Calculated properties

| crystal | space group | system | theory | remark | result |
|---|---|---|---|---|---|
| alpha-niobium hemicarbide(100) | #62 | top layer Nb, then C | DFT (r2SCAN) | - | surface energy σ 3.3 J/m² |
| scottyite (BaCu₂Si₂O₇) | - | (011) face, top layer O, then O and Si, from the bulk band edges | DFT (r2SCAN) | - | E_vac − E_VBM 6.4 eV |
| N2 O2 Pt1 | #166 | point defect Hᵢ, reservoirs: phases into which the host would decompose | r2SCAN+rVV10 with HSE06 band edges | - | defect formation energy at the valence band maximum (q = +1) -0.69 eV; defect formation energy at the valence band maximum (q = 0) 1.48 eV; defect formation energy at the valence band maximum (q = -1) 3.91 eV |
| Mg3 O11 Ta6(0001) | #164 | top layer Mg, then 3 O, from the bulk band edges | DFT (r2SCAN) | - | E_vac − E_VBM 3.2 eV |
| ordered Mg₀.₂₅Hg₀.₇₅Te | #215 | point defect Hg_Te | DD-RSH-CAM | - | E(0/+2) - E_VBM 0.85 eV; E_CBM - E(0/+2) 0.17 eV |
| dimagnesium diborate | #2 | point defect V_Mg, on the 2i (0.27, 0.63, 0.9) site | r2SCAN with HSE06 band edges | further charges may be stable | photoluminescence linewidth at 300 K for recombination of a conduction-band electron with the defect in charge state -1 0.88 eV |
| KLiSe | P4/nmm | neutral Li vacancy, Li-rich | DFT (r2SCAN) | - | E_form 3.2 eV |
| Ac1 Rb1 S3 Sn1 | #11 | - | r2SCAN+rVV10 | - | cell volume per atom 34 Å3/atom |
| Cu1 O1 Sc3(130) | #63 | top layer Cu, then Sc | DFT (r2SCAN) | - | shift of the outer Cu atoms toward the vacuum, relative to the slab midplane -0.24 angstrom |
| iron trialuminide | #136 | point defect Ge_Al, Wyckoff position 8j (0.34, 0.34, 0.26), chemical potential limit giving the lowest defect formation energy | r2SCAN with HSE06 band edges | further charges may be stable | defect formation energy at the valence band maximum (q = +1) -0.21 eV; defect formation energy at the valence band maximum (q = 0) 0.44 eV |
| B1 Pt2 Y1 | #180 | B–Pt exchange defect, charge: 0 | DFT (r2SCAN) | ends as another defect, in which an exchanged atom lies far from the site that it was given | formation energy of a close antisite pair 3.83 eV |
| Bi1 O4 Te1 | #5 | point defect N_O, 4c site (0.1, 0.3, 0.36) | r2SCAN with HSE06 band edges | - | E(0/+1) - E_VBM 1.06 eV; E_CBM - E(0/+1) 2.69 eV; E(−1/0) - E_VBM 1.30 eV; E_CBM - E(−1/0) 2.44 eV |